Simulation summary

With r2SCAN ΔSCF on r2SCAN+rVV10 geometries, we obtain for a C atom (in C2H6GaN; bonded to 3 H and N; one of 2 alike) of the adsorbed product of the step O-Ga(NMe2)2* + H → O-Ga(NMe2)* + HNMe2 (earlier: Ga(NMe2)3 monomer binds at O-H and loses NMe2 as HNMe2) on (101)-oriented α-cristobalite SiO2 with a single-silanol surface concentration of 4.9 × 10¹⁴ cm⁻² (adsorbate coverage of 0.61 per nm²) (remark: not checked against measurements; the product may have lower forms) a core-level C 1s binding-energy shift (relative to C bonded to 3 H and N in gaseous Ga(NMe2)3) of 0.18 eV, an initial-state part of the C 1s shift (relative to C bonded to 3 H and N in gaseous Ga(NMe2)3) of 0.82 eV and a final-state (screening) part of the C 1s shift (relative to C bonded to 3 H and N in gaseous Ga(NMe2)3) of -0.64 eV.